When ordered InGa0.5Al0.5S3 (P-6m2) (at a pressure of 2 GPa) is calculated with HSE06@PBE, the computed band-gap energy is 1.2 eV.
We ran SCC-DFTB (tight binding) on Ag (C2/m) and found that its average DOS within approximately ±0.2 eV of the Fermi level is 0.336 states/eV per atom and its average Fermi velocity is 11.67 10⁵ m/s.
When PbSrTi2O6 (P4/mmm) is calculated with r2SCAN, the hole eff. mass (directional harmonic avg.) is 0.509 m₀.
We ran MACE-MPA-0 (machine-learned potential) on RuCu4Al7 (Pmmm) (remark: without LO-TO splitting) and found that its top zone-centre optical mode is 434 cm^-1.
We ran PBEsol on Ga2AlP3 (Cm) and found that its mean atomic volume is 20 Å3/atom.
We ran PET-MAD-S 1.6 (machine-learned potential) on ordered In0.25Ga0.25Al0.5N (I-4) (uniaxial strain ε = +1.2% along [100]) and found that its mean atomic volume is 12 Å3/atom.
When MgTi11Si8 (P4/m) (under biaxial strain of -0.8% in the (001) plane) is calculated with PBE, the mean atomic volume is 15 Å3/atom.
We ran HSE03 on a freestanding sheet of Mg2SnBr6 and found that its computed lowest direct band-gap energy E_dir is 3.829 eV.
We ran HSE06@PBE on α-CdSO4 and found that its computed lowest direct band-gap energy E_dir is 5.098 eV.
When ordered InSe0.5S0.5 (P-6m2) (uniaxial strain ε = -0.5% along [11-20]) is calculated with HSE06, the computed band-gap energy is 1.2 eV.
When ZrSiO4 (P-42_1m) is calculated with LAK, the computed band-gap energy is 3.3 eV. Experiment gives ZrSiO4 (body-centred tetragonal, I41/amd) a band gap of 6.5 eV (approximate experimental value).
We ran PBEsol on Cd3SeTe2 (Imm2) and found that its maximum first-shell bond length around selenium is 2.672 Å.